A C atom (bonded to 3 H and C; one of 6 alike) of intact adsorbed SiH2(NHtBu)2 on monoclinic HfO2(-111) fluorinated to 18.3 F atoms/nm² (coverage 0.76 per nm²) was studied in PBEsol ΔSCF on r2SCAN+rVV10 geometries (remark: not checked against measurements; the surface is metastable, as it has a lower form; a bond of the surface opens), where its core-level C 1s binding-energy shift (relative to C bonded to 3 H and C in gaseous SiH2(NHtBu)2) equals -0.21 eV.

a short-circuited metal-insulator-metal stack (metal: Mo(110), insulator: wurtzite Al0.67Sc0.33N(0001)) (8 cation planes thick, ordered alloy with zigzag chains of the rarer cation, bcc Mo strained to fit the film, single domain, with Ti in place of the metal of the electrode's first plane at its top interface, polarized away from the top interface, at the interface that the polarization points toward) was studied in r2SCAN+rVV10 (remark: not checked against measurements), where its areal density of contacts from the film's N to the electrode's Mo equals 1.2 per nm², its shortest length of contacts from the film's N to the electrode's Mo equals 2.58 Å, its mean length of contacts from the film's N to the electrode's Mo equals 2.58 Å, its areal density of contacts from the film's Al to the electrode's Mo equals 19.3 per nm², its shortest length of contacts from the film's Al to the electrode's Mo equals 2.74 Å and its mean length of contacts from the film's Al to the electrode's Mo equals 3.00 Å.

the reaction H2O* + O* → 2 OH* on Ni-terminated δ-Ni2Si(100) (axes b < a < c) precovered with 15.3 Si per nm² (1.05 nm² cell) was studied in harmonic transition-state theory on RPBE//rev-vdW-DF2 (remark: a lower minimum lies just before the saddle), where its log10 of the forward rate constant in s⁻¹ (200 °C, per site at unit coverages) equals 13.0, its log10 of the forward rate constant in s⁻¹ (300 °C, per site at unit coverages) equals 13.1 and its log10 of the forward rate constant in s⁻¹ (400 °C, per site at unit coverages) equals 13.1.

Within ωB97M-V with measured sublimation enthalpies, the reaction MoCp2Cl2(g) + 1/2 Si2H6(g) → Mo(s) + 2 CpH(g) + SiCl2(g) + 1/2 H2(g) (remark: this method missed its lab check) is found to have a reaction enthalpy at 298 K of 0.20 eV.

The Y_Zr-Mg_Zr complex in monoclinic zirconia (P2_1/c, No. 14) (charge 0, spin 1/2, about C1 symmetry, nucleus: Zr with 7 O at 2.06 to 2.32 Å, 2.32 Å from the atom with the most spin) was studied in HSE06 hybrid DFT (remark: the isotropic part is numerically unsure by about 3 MHz; the isotropic part lacks core polarization), where its principal ⁹¹Zr hyperfine value (smallest in size) equals 2.73 MHz, its principal ⁹¹Zr hyperfine value (middle in size) equals 4.24 MHz and its principal ⁹¹Zr hyperfine value (largest in size) equals 4.52 MHz.

antipolar orthorhombic (Pbca) Hf0.5Zr0.5O2 with Sc on 6.25% of the cation sites and P on 6.25% of the cation sites (stress-free, one quasi-random Hf14Zr14Sc2P2O64 cell) was studied in r2SCAN+rVV10, where its volume per cation site equals 33.32 Å³.

Within r2SCAN+rVV10, Be-Ti co-doped wurtzite AlN with 25% Be and 25% Ti on the cation sites (stress-free, one quasi-random Al24Be12Ti12N48 cell) is found to have a mean internal parameter u of 0.3946.

Within r2SCAN+rVV10, the In0.5Ga0.5As(110) surface carrying 1.4 adsorbed chlorine atoms per nm², with no adsorbates beforehand (1.46 nm² cell) (remark: a rebuilt layer, which a real surface needn't reach; from a provisional projection; the alloy is an ordered stand-in) is found to have a mean ICOHP of the intact back bonds to As before the modification (surface Ga bonded to 1 Cl of the added atoms) of -5.12 eV and a mean ICOHP of the intact back bonds to As after the modification (surface Ga bonded to 1 Cl of the added atoms) of -4.79 eV.

Within r2SCAN+rVV10, the point defect Cu_i in cubic Al4Sb3As (P-43m, No. 215) (an ordered alloy) is found to have a Bader charge of the Cu atom (defect charge +1) of -0.09 e and a Bader charge of the Cu atom (defect charge 0) of -0.08 e.

gaseous B(OH2) (name: aquaboron) was studied in G0W0@ωB97X-D3(BJ)//ωB97X-D3(BJ) (remark: not checked against measurements), where its binding energy of occupied level 1 (counted from the highest, with levels of like energy grouped) equals 6.5 eV, its binding energy of occupied level 2 (counted from the highest, with levels of like energy grouped) equals 9.3 eV, its binding energy of occupied level 3 (counted from the highest, with levels of like energy grouped) equals 10.5 eV, its binding energy of occupied level 4 (counted from the highest, with levels of like energy grouped) equals 15.4 eV, its binding energy of occupied level 5 (counted from the highest, with levels of like energy grouped) equals 18.6 eV and its binding energy of occupied level 6 (counted from the highest, with levels of like energy grouped) equals 21.4 eV.

Si on Al's site next to Zr on Al's site in wurtzite AlN (P63mc) (charge +1, spin 1/2, about C1 symmetry, nucleus: Al with 4 N at 1.86 to 1.89 Å, 3.14 Å from the atom with the most spin) was studied in r2SCAN on HSE06 geometries (remark: the isotropic part lacks core polarization), where its isotropic ²⁷Al hyperfine coupling a equals 19.9 MHz and its axial ²⁷Al hyperfine coupling b (A∥ = a + 2b) equals 1.60 MHz.

the short-circuited TiN(111)/Pca2_1-ZrO2(001)/TiN(111) heterostructure with each electrode terminated by its Ti plane (8 cation planes thick, rock-salt TiN strained to fit the film, abrupt single-domain model, polarization counted from cubic fluorite, with 1/2 O added and 1/2 H added for each outermost cation at its top interface, at the top electrode) was studied in TASK on r2SCAN+rVV10 geometries (remark: the same calculation in r2SCAN+rVV10 missed its lab check; a band edge is near the Fermi level in r2SCAN+rVV10, so carriers may spill into the film; electrons in the film probably pin an interface's barrier; includes any change in the interface's bonding), where its change in the electron barrier on polarization switching (pointing away from the electrode minus toward it) equals 0.17 eV.

Within rev-vdW-DF2//r2SCAN+rVV10, the reaction O-SiI3* + NH3 → O-SiI2(NH2)* + HI (co-reactant's ligand exchange; following O-H* + SiI4 → O-SiI3* + HI; the grafted Si is bonded to one O of the surface) on α-cristobalite SiO2(101) surface with 4.9 single silanol groups/nm² (1.63 nm² cell) (remark: not checked against measurements) is found to have an adsorption energy before reaction (negative if bound) of -0.71 eV, a reaction energy (from the separated reactants to the separated products) of -0.02 eV, a reaction energy (from the separated reactants to the separated products, at the best site found) of -0.11 eV, a reaction energy (from the separated reactants to the adsorbed products, before desorption) of -0.40 eV and a desorption energy of the gaseous product of 0.37 eV.

The O_i-Si_La complex in hexagonal lanthanum oxide (charge 0, spin 1/2, about C1 symmetry, nucleus: O with 4 La at 2.31 to 2.54 Å, part of the defect, 5.75 Å from the atom with the most spin) was studied in r2SCAN on HSE06 geometries (remark: this charge is never the stable one; in a test radical the isotropic part was over 25% off the all-electron value), where its isotropic ¹⁷O hyperfine coupling a equals 0.00 MHz and its axial ¹⁷O hyperfine coupling b (A∥ = a + 2b) equals -0.07 MHz.

Within ωB97X-D3(BJ), the gas-phase abstraction Ti(CH3CH(CH3)O)4 + CH3 → Ti(CH3CH(CH3)O)3(CH3C(CH3)O) + CH4 is found to have a reaction entropy at 298 K and 1 bar of 0.9 J/(mol K) and a zero-point contribution to the reaction enthalpy of 3.4 kJ/mol.

Within r2SCAN meta-GGA, In2O3 (Ia-3) (bixbyite-type structure, in shear on (011) along [100], other stresses relaxed) is found to have a distance between the In-O neighbours that the load stretches most (at 17.5% shear strain) of 2.525 Å, a distance between the In-O neighbours that the load stretches most (at 21% shear strain) of 2.670 Å, a distance between the In-O neighbours that the load stretches most (at 22.8% shear strain) of 2.776 Å, a distance between the In-O neighbours that the load stretches most (at 24.5% shear strain) of 2.900 Å and a distance between the In-O neighbours that the load stretches most (at 28% shear strain) of 3.216 Å.

a single Pd atom adsorbed on TiN(111) with a complete F overlayer at the bulk-continuation N sites (unreacted with the surface) was studied in DFT (PBEsol) (remark: the same calculation in r2SCAN+rVV10 missed its lab check; an idealized termination), where its binding energy against the free atom (positive if bound) equals 0.99 eV.

Within B2GP-PLYP-D3(BJ)//ωB97X-D3(BJ), the gas-phase dissociative ionization e⁻ + MnCp(CO)(PH3) → MnCp(CO)⁺ + PH3 + 2 e⁻ (remark: not checked against measurements; a ground state's spin is unsure; spin-contaminated) is found to have a thermochemical threshold energy at 0 K of 6.64 eV.

A Ga atom (bonded to 4 O; 3.84 Å from the defect) at an O vacancy holding one H (charge -1; as H on metal; the missing O was bonded to 1 In and 2 Ga; nearest metals Ga at 1.8 Å, In at 2.1 Å, Ga at 2.4 Å, In at 3.0 Å and Ga at 3.6 Å) in amorphous In-Ga mixed oxide with a molar In-to-Ga ratio of 1:2 was studied in LAK on r2SCAN geometries (remark: such values missed their lab check; a learned potential made the glass; it may ionize in a larger cell; metals trap two of the electrons, and in HSE06 such forms are almost never as stable as charge +1), where its quadrupole coupling C_Q of ⁷¹Ga equals -16.3 MHz.

SiH3F adsorbed on Si-terminated ZrSi2(021) (axes c < a < b) was studied in optB88-vdW//rev-vdW-DF2 (remark: the same calculation in rev-vdW-DF2 missed its lab check on binding energies), where its harmonic free energy of adsorption at 10 Pa (200 °C) equals 0.64 eV, its harmonic free energy of adsorption at 10 Pa (300 °C) equals 0.87 eV and its harmonic free energy of adsorption at 10 Pa (400 °C) equals 1.09 eV.

Within r2SCAN-D4/SMD//B3LYP-D4 with 12 explicit outer waters, the aqueous equilibrium [TeO(OH)2(H2O)2] + H4SiO4 ⇌ [Te(H3SiO4)(OH)3(H2O)] + H2O (ligand, in any protonation state: silicate) (remark: not checked against measurements, and ωB97M-V/SMD's mean absolute error on binding constants is 2.5 log units) is found to have a log10 of the equilibrium constant at 25 °C of -1.9.

Within rev-vdW-DF2 on r2SCAN+rVV10 geometries, the reaction Ge-Se + H2 → Ge-H + H-Se of one molecule with one Ge-Se bond in GeSe with an amorphous structure (at one 2.52 Å bond picked as typical, with the attacked Ge bonded to 3 Se, and the leaving Se to 2 Ge at an angle of 109° to the bond) (remark: not checked against measurements; a learned potential made the glass; includes a lasting rearrangement of the glass) is found to have an energy of the molecule beside the bond before it reacts (relative to the free gas and the empty glass) of 0.26 eV.

Within r2SCAN-D4//ωB97X-D3(BJ), the gas-phase dissociative ionization e⁻ + TeMePh → TeMe⁺ + Ph + 2 e⁻ (remark: not checked against measurements) is found to have a thermochemical threshold energy at 0 K of 10.80 eV.

Within PBEsol ΔSCF on r2SCAN+rVV10 geometries, a Cl atom (in Cl4Ta; bonded to Ta, and to Ir of the surface; one of 3 alike) of the adsorbed product of the step TaCl5 → TaCl4* + Cl* on pristine Ir(111) (coverage 0.98 per nm²) (remark: not checked against measurements; the product may have lower forms) is found to have a core-level Cl 2p3/2 binding-energy shift (relative to Cl bonded to Ta in gaseous TaCl5, a mean over 5 such atoms, after adding the adsorbate-free surface's work function) of -1.58 eV.

Within r2SCAN on HSE06 geometries, a vacancy of Si next to interstitial Li in diamond cubic Si (Fd-3m) (charge +1, spin 1, about C3v symmetry, nucleus: Si with 4 Si at 2.35 to 2.36 Å, 5.78 Å from the atom with the most spin, mean of 6 alike) (remark: the isotropic part lacks core polarization) is found to have an isotropic ²⁹Si hyperfine coupling a of -4.10 MHz and an axial ²⁹Si hyperfine coupling b (A∥ = a + 2b) of -1.12 MHz.

Within DFT-LDA, monoclinic (P21/c) HfO2 with La on 6.25% of the cation sites and compensating vacancies on 1.56% of the O sites (clamped to the polar phase's (001) plane at -1% biaxial strain, in its own lowest orientation, one quasi-random Hf30La2O63 cell) (remark: not checked against measurements) is found to have an energy relative to the polar Pca21 film of -13.1 meV per formula unit.

a single Cu atom adsorbed at the B step edge (triangular microfacet) of Pd(111) was studied in transition-state theory on PBEsol (remark: the same calculation in r2SCAN+rVV10 missed its lab check on barriers; the program warned about an electronic state), where its rate per path of hopping on the terrace (25 °C) equals 2.4e+10 s⁻¹ and its rate per path of hopping on the terrace (100 °C) equals 5.9e+10 s⁻¹.

Within r2SCAN meta-GGA, a Zn atom (bonded to 4 O; 3.71 Å from the defect) at an O vacancy holding two H (charge 0; as two H on metals; the missing O was bonded to 4 Zn; nearest metals Zn at 1.6 Å, Zn at 1.8 Å, Zn at 2.3 Å, Zn at 2.6 Å and Zn at 3.4 Å) in amorphous Ga-Zn mixed oxide with a molar Ga-to-Zn ratio of 1:2 (remark: not checked against measurements; a learned potential made the glass; with the core hole its sign may differ) is found to have an initial-state Zn 1s binding-energy shift (relative to its element's mean in the defect-free film) of -0.05 eV and an initial-state Zn 1s binding-energy shift (relative to the same atom without the defect) of -0.04 eV.

An O atom (bonded to 4 In; 2.94 Å from the defect) at an O vacancy holding two H (charge 0; as two H on metals; the missing O was bonded to 1 In and 2 Zn; nearest metals Zn at 2.0 Å, In at 2.1 Å, Zn at 2.3 Å, In at 3.4 Å and In at 3.4 Å) in amorphous In-Zn oxide (In:Zn = 2:1) was studied in r2SCAN meta-GGA (remark: not checked against measurements; a learned potential made the glass; with the core hole its sign may differ), where its initial-state O 1s binding-energy shift (relative to its element's mean in the defect-free film) equals 0.21 eV and its initial-state O 1s binding-energy shift (relative to the same atom without the defect) equals -0.02 eV.

Within G0W0@ωB97X-D3(BJ)//ωB97X-D3(BJ), gaseous GeMe3(NHtBu) (name: (tert-butylamino)trimethylgermane) is found to have a binding energy of occupied level 13 (counted from the highest, with levels of like energy grouped) of 18.3 eV.

Within ωB97M-V/SMD//B3LYP-D4, the breaking of the Zr-O bond in a cluster model of ZrO2, Zr(OH)3-OZr(OH)3, by aqueous H2O2 along a pathway that preserves the latter's O-O bond (3 further explicit waters, etchant at 1 mol/L, a path on which the metal first binds the new group) (remark: this method missed its lab check; includes the metal's uptake of water; the metal may hold too few waters; forms with a further bridge, which can be much lower, were left out) is found to have a Gibbs energy of the reactant complex relative to the separated reactants (25 °C) of -66.2 kJ/mol, a Gibbs energy of the first transition state relative to the separated reactants (Zr-O forms, 25 °C) of -53.3 kJ/mol, a Gibbs energy of the first intermediate relative to the separated reactants (with the bond whole and a new group other than water on the metal, 25 °C) of -75.5 kJ/mol, a Gibbs energy of the second transition state relative to the separated reactants (H transfer, 25 °C) of -75.3 kJ/mol, a Gibbs energy of the second intermediate relative to the separated reactants (with the bond whole and a new group other than water on the metal, 25 °C) of -104.7 kJ/mol and a Gibbs energy of the third transition state relative to the separated reactants (Zr-O forms, Zr-O breaks and H transfer, 25 °C) of -50.9 kJ/mol.

Within LAK on r2SCAN geometries, an In atom (bonded to 6 O; 3.97 Å from the defect) at an O vacancy holding one H (charge -1; as H on metal; the missing O was bonded to 3 In and 1 Zn; nearest metals In at 2.0 Å, In at 2.0 Å, Zn at 2.3 Å, In at 2.7 Å and Zn at 3.2 Å) in amorphous In-Ga-Zn oxide (In:Ga:Zn = 4:2:3) (remark: such values missed their lab check, which had only other elements; a learned potential made the glass; it may ionize in a larger cell; metals trap two of the electrons, and in HSE06 such forms are almost never as stable as charge +1) is found to have a quadrupole coupling C_Q of ¹¹⁵In of -173 MHz.